Computed values

hybrid DFT (HSE06) predicts that the (110) facet of tetragonal HgSb2 [I41/amd] (film thickness 10.3 Å) (remark: doubtful) has a near-Fermi-level density of states (DOS, window half-width ≈ 0.2 eV) of 0.308 states/eV per atom. DFT (r2SCAN) gives tetragonal CuPt3Co2 [P4/mmm] a near-Fermi-level density of states (DOS, window half-width ≈ 0.2 eV) of 0.695 states/eV per atom, a near-E_F spin polarization of -55.03 % and a largest atomic spin magnetic moment of 2.199 μ_B. DFT (r2SCAN) gives the (10-11) facet of rhombohedral Sn2Se3 [R-3c] (film thickness 8.7 Å) a near-Fermi-level density of states (DOS, window half-width ≈ 0.2 eV) of 0.444 states/eV per atom. GAM predicts that the (100) facet of tetragonal Sn2Co [I4/mcm] (film thickness 9.4 Å) has a near-Fermi-level density of states (DOS, window half-width ≈ 0.2 eV) of 0.755 states/eV per atom. hybrid DFT (HSE06) gives the (100) facet of orthorhombic NiTaGe [Pnma] (film thickness 9.3 Å) a near-Fermi-level density of states (DOS, window half-width ≈ 0.2 eV) of 0.625 states/eV per atom. vdW-DF3-opt2 predicts that InGa2N2As [Imm2] has a near-Fermi-level density of states (DOS, window half-width ≈ 0.2 eV) of 0.143 states/eV per atom. DFT (r2SCAN) gives the (110) surface of Hf3TaMn4 [P4/mmm] (10.9 Å film) a near-Fermi-level density of states (DOS, window half-width ≈ 0.2 eV) of 0.700 states/eV per atom, a near-E_F spin polarization of -50.95 % and a largest atomic spin magnetic moment of 3.382 μ_B. HISS predicts that the (010) facet of orthorhombic Co6FeMn5 [Cmmm] (film thickness 17.9 Å) (remark: doubtful: the cells may be in different spin or electronic states, so their differences needn't come from the stated change) has a near-Fermi-level density of states (DOS, window half-width ≈ 0.2 eV) of 0.215 states/eV per atom, a near-E_F spin polarization of 5.61 % and a largest atomic spin magnetic moment of 3.999 μ_B.